DD-PBE0 on HSE06 geometries gives the Si_N-Mg_Si associate in beta-silicon nitride (charge -2, spin 1/2, on the N site with 3 Si at a mean 1.74 Å, about Cs symmetry, nucleus: Mg with 4 N at 1.89 to 2.29 Å and 1 Si at 2.46 Å, part of the defect, 2.46 Å from the atom with the most spin) a ²⁵Mg quadrupolar coupling constant C_Q of 21.3 MHz and a net spin within the atom's Voronoi cell of 0.108 electrons. PBEsol on HSE06 geometries gives the B_Mg-B_Mg associate in rock-salt magnesium oxide (charge -1, spin 1/2, about C2v symmetry, nucleus: Mg with 6 O at 2.05 to 2.20 Å, 2.7 Å from the atom with the most spin, mean of 4 alike) a ²⁵Mg quadrupolar coupling constant C_Q of 4.32 MHz and a net spin within the atom's Voronoi cell of 0.004 electrons. PBEsol on HSE06 geometries predicts that the Va_O-Mg_Ti associate in rutile titanium dioxide (No. 136) (charge +1, spin 1/2, about C1 symmetry, nucleus: Mg with 5 O at 1.95 to 2.02 Å, part of the defect, 2.0 Å from the atom with the most spin) (remark: this charge is never the stable one) has a ²⁵Mg quadrupolar coupling constant C_Q of 11.2 MHz and a net spin within the atom's Voronoi cell of -0.003 electrons. DD-PBE0 on HSE06 geometries gives the Mg_Si-Al_Si associate in 4H-silicon carbide (4H polytype, charge -1, spin 1, on the hexagonal site of Si and the quasi-cubic site of Si, about Cs symmetry, nucleus: Mg with 4 C at 2.06 to 2.15 Å, part of the defect, 2.13 Å from the atom with the most spin) a ²⁵Mg quadrupolar coupling constant C_Q of -12.8 MHz and a net spin within the atom's Voronoi cell of 0.107 electrons. HSE06 predicts that the Mg_Ga-Fe_Ga associate in beta-gallium oxide (No. 12) (charge -1, spin 5/2, on the Ga site with 6 O at a mean 2.00 Å and the Ga site with 6 O at a mean 2.00 Å, about C1 symmetry, nucleus: Mg with 6 O at 2.00 to 2.14 Å, part of the defect, 3.01 Å from the atom with the most spin) has a ²⁵Mg quadrupolar coupling constant C_Q of 4.24 MHz, an EFG asymmetry parameter η of 0.36, a net spin within the atom's Voronoi cell of 0.002 electrons and a N_s↑ − N_s↓ in the atom's PAW sphere of 0.001 electrons. PBEsol on HSE06 geometries gives the Mg_Al-Ca_Al associate in wurtzite aluminum nitride (charge 0, spin 1, about Cs symmetry, nucleus: Mg with 4 N at 2.00 to 2.06 Å, part of the defect, 3.3 Å from the atom with the most spin) (remark: the ground state is unsure) a ²⁵Mg quadrupolar coupling constant C_Q of 7.12 MHz and a net spin within the atom's Voronoi cell of 0.002 electrons.